With r2SCAN, we obtain for an O vacancy with added NH near the interface of amorphous SiO<sub>2</sub> on amorphous InGaZnO<sub>4</sub> (d<sub>int</sub> = 5.6 Å (in a-SiO<sub>2</sub>, from interface #1)) (remark: one site in one model; one charge is only metastable; the same calculation in HSE06 missed its lab check) a (+2/+1) charge transition level above the VBM of amorphous InGaZnO<sub>4</sub> of -0.23 eV.